{"compound": "isolated slab with 8 metal-atom layers built from bulk P21/c Hf₀.₅Zr₀.₅O₂ in the (-101) orientation", "system": "clean (2×1) slab, Hf planes alternating with Zr planes", "method": "one-shot HSE06 on r2SCAN+rVV10 orbitals and geometries", "remark": "not checked against measurements; the k-mesh can miss a band edge", "two-surface average ionization energy (IE) [eV]": 7.49, "electron affinity referenced to the mean vacuum level of the two surfaces [eV]": 1.68, "theoretical E_gap (counting any surface states) [eV]": 5.8}
{"compound": "isolated slab with 6 metal-atom layers built from bulk P21/c ZrO₂ in the (100) orientation", "system": "surface loading of 1 H₂O for every 28 Å² of each face", "method": "one-shot HSE06 on r2SCAN+rVV10 orbitals and geometries", "remark": "this method missed its lab check; sensitive to the arrangement of H; the k-mesh can miss a band edge", "IE from the bulk valence band edge (two-face mean) [eV]": 7.65}
{"compound": "6-cation-layer unsupported (101) slab of polar Pmn2_1 HfO₂", "system": "indexed on a 3.4 × 5.1 × 3.8 Å cell, 1×2 cell, with 1 × (O²⁻ added on the positive face and O²⁻ taken off on the negative face) per 52 Å² cell", "method": "one-shot HSE06 on r2SCAN+rVV10 orbitals and geometries", "remark": "this method missed its lab check; it may have no barrier to the lower form; only metastable; the k-mesh can miss a band edge", "bulk-referenced IP on the positive side of the polarization [eV]": 9.56, "ionisation energy from the bulk band edge (polarisation's negative face) [eV]": 9.00}
{"compound": "a free-standing (100) film of 6 cation layers cut from brookite (Pbca) TiO2", "system": "indexed on a 9.2 × 5.4 × 5.1 Å cell, with 1 × (3 O replaced by 2 N) on each face per 28 Å² cell", "method": "r2SCAN+rVV10", "remark": "not checked against measurements; the k-mesh can miss a band edge", "two-surface average ionization energy (IE) [eV]": 6.48, "electron affinity referenced to the mean vacuum level of the two surfaces [eV]": 4.13, "theoretical E_gap (counting any surface states) [eV]": 2.4}